First-principles data

Within r2SCAN on r2SCAN+rVV10 geometries, an N atom (in C6H18N3Sn; bonded to 2 C and Sn; N-C 1.41 to 1.45 Å, N-Sn 2.12 Å) of reacted Sn(NMe2)4 (split into C6H18N3Sn (on Ru) and C2H6N (on Ru)) on O(2×2)/Ru(0001) surface with hcp-site O at 1/4 ML coverage (areal coverage of 0.99 per square nanometer) (remark: other products may be lower) is found to have a Bader charge on N in the ground state of -1.26 e, a Bader charge on N in the core-hole state, including the charge of the hole of -1.21 e and a core-hole-induced increase in the adsorbate's Bader electron count (overestimates CT) of 0.72. An N atom (bonded to 2 C and Hf) of intact adsorbed Hf(NMe2)4 on pristine rhodium (111) substrate (areal coverage of 1.01 per square nanometer) was studied in r2SCAN on r2SCAN+rVV10 geometries, where its Bader charge on N in the ground state equals -1.28 e. Within r²SCAN, Ge substituting for Si next to a vacant Si site in β-trisilicon tetranitride (charge state -2, at the N site with 3 Si neighbors at 1.73 Å) is found to have a net atomic charge from Bader analysis for one N atom 3.1 Å from the center of the defect of -2.31 e, a q_Bader(Si) averaged over 2 atoms 3.3 Å from the defect center of 3.10 e, a q_Bader(N) averaged over 2 atoms 3.4 Å from the defect center of -2.34 e, a q_Bader(Si) averaged over 2 atoms 3.9 Å from the defect center of 3.09 e, a q_Bader(Si) averaged over 2 atoms 4.3 Å from the defect center of 3.10 e and a net atomic charge from Bader analysis for one N atom 4.8 Å from the center of the defect of -2.34 e. Within r²SCAN, Zr substituting for Ga in GaN (gallium mononitride) (charge +1, atom: N with 3 Ga at 1.97 Å and 1 Zr at 2.06 Å, 2.1 Å from the defect) is found to have a ground-state Bader charge of N of -1.65 e and a change in N Bader charge relative to the perfect crystal of -0.04 e. Within r²SCAN, substitutional N solute on the As site at a coherent (111) twin boundary in InAs (indium monoarsenide) [F-43m] (rotation-type twin, total supercell charge 0) is found to have a Bader charge of N at the site nearest the fault plane of -1.44 e, a nearest-neighbor distance of N on the site nearest the fault plane of 2.259 Å, a net atomic charge of N from Bader analysis, far from the fault of -1.44 e, a distance between N and its closest neighboring atom, far from the fault of 2.259 Å and a relaxation volume at a bulk-like site far from the fault plane of -33.5 Å3. Within r2SCAN on r2SCAN+rVV10 geometries, an N atom (bonded to 2 C and Si, and to Zn of the surface; one of 2 alike) of intact adsorbed SiMe2(NMe2)2 on bare a-InGaZnO4 surface (areal coverage of 0.86 per square nanometer) (remark: one small patch, and a learned potential made the glass) is found to have a Bader charge on N in the ground state of -1.49 e, a Bader charge on N in the core-hole state, including the charge of the hole of -1.31 e, a core-hole-induced increase in the adsorbate's Bader electron count (overestimates CT) of 0.17 and a max–min spread in initial-state N 1s chemical shifts among like atoms of 0.10 eV. Within r2SCAN on r2SCAN+rVV10 geometries, an N atom (in C2H6N; bonded to 2 C, and to Ta of the surface) of reacted SiMe3(NMe2) (split into C3H9Si (on N) and C2H6N (on Ta)) on clean (100) facet of the cubic polymorph of TaN (distorted structure) (areal coverage of 0.65 per square nanometer) (remark: the thin slab distorts; the surface is metastable, as it has a lower form; other products may be lower) is found to have a Bader charge on N in the ground state of -1.23 e, a Bader charge on N in the core-hole state, including the charge of the hole of -1.18 e and a core-hole-induced increase in the adsorbate's Bader electron count (overestimates CT) of 0.45. Within r2SCAN on r2SCAN+rVV10 geometries, an N atom (in C7H11HfN; bonded to 2 C and Hf; accepting an H bond from O) of the adsorbed product of the step O-Hf(C5H5)(NMe2)2* + H → O-Hf(C5H5)(NMe2)* + HNMe2 (earlier: HfCp(NMe2)3 binds at O-H and loses NMe2 as HNMe2) on α-cristobalite SiO2(101) with 4.9 single silanols per nm² (coverage 0.61 per nm²) (remark: the product may have lower forms) is found to have a Bader charge on N in the ground state of -1.28 e, a Bader charge on N in the core-hole state, including the charge of the hole of -1.20 e and a core-hole-induced increase in the adsorbate's Bader electron count (overestimates CT) of 0.18. Within r2SCAN on r2SCAN+rVV10 geometries, a surface N atom (bonded to 2 H and Al, and to Al of the adsorbate; donating 2 H bonds to N; level with the adsorbate-free surface's top heavy atom) beside the adsorbed product of the step N-H* + AlEt3 → N-AlEt2* + C2H6 on AlN(10-10) with one NH2 on each surface Al atom and one H on each surface N atom (areal coverage of 1.08 per square nanometer) (remark: the product may have lower forms) is found to have a Bader charge on N in the ground state of -1.76 e and a Bader charge on N in the core-hole state, including the charge of the hole of -1.50 e. Within r2SCAN on r2SCAN+rVV10 geometries, an N atom (bonded to H and 2 Si, and to Hf of the surface; donating an H bond to O) of intact adsorbed SiMe3(NHSiMe3) on hydroxyl-covered monoclinic HfO2(-111) with OH densities of 2.3 nm⁻² (terminal) and 2.3 nm⁻² (bridging) (areal coverage of 0.76 per square nanometer) is found to have a Bader charge on N in the ground state of -1.97 e, a Bader charge on N in the core-hole state, including the charge of the hole of -1.58 e and a core-hole-induced increase in the adsorbate's Bader electron count (overestimates CT) of 0.18. An N atom (in C9H24HfN3; bonded to 2 C and Hf, and to Zr of the surface; one of 2 alike) of the adsorbed product of the step O-H* + Hf(NEtMe)4 → O-Hf(NEtMe)3* + HNEtMe on OH-terminated m-ZrO2(-111) (4.5 bridging OH nm⁻²) (areal coverage of 0.75 per square nanometer) was studied in r2SCAN on r2SCAN+rVV10 geometries (remark: the product may have lower forms), where its Bader charge on N in the ground state equals -1.30 e, its Bader charge on N in the core-hole state, including the charge of the hole equals -1.21 e, its core-hole-induced increase in the adsorbate's Bader electron count (overestimates CT) equals 0.22 and its max–min spread in initial-state N 1s chemical shifts among like atoms equals 0.12 eV. Within r2SCAN on r2SCAN+rVV10 geometries, an N atom (bonded to 2 C and Si) of intact adsorbed SiH3(NiPr2) on bare (100)-oriented silicon surface with asymmetric dimers in a primitive (2×2) pattern (areal coverage of 0.85 per square nanometer) (remark: at best metastable, as a reacted form is lower) is found to have a Bader charge on N in the ground state of -1.54 e, a Bader charge on N in the core-hole state, including the charge of the hole of -1.34 e and a core-hole-induced increase in the adsorbate's Bader electron count (overestimates CT) of 0.22.